DFT results

According to r2SCAN, spinel Co$_3$Se$_4$ has a bulk modulus of 90 GPa. At the r2SCAN+rVV10 level, Si$_2$ON$_2$ (space group #36) shows a bulk modulus of 126 GPa. According to r2SCAN, Sn$_3$Rh$_5$ (space group #55) has a bulk modulus of 187 GPa. At the r2SCAN level, InFe$_3$N (space group #221) shows a bulk modulus of 153 GPa.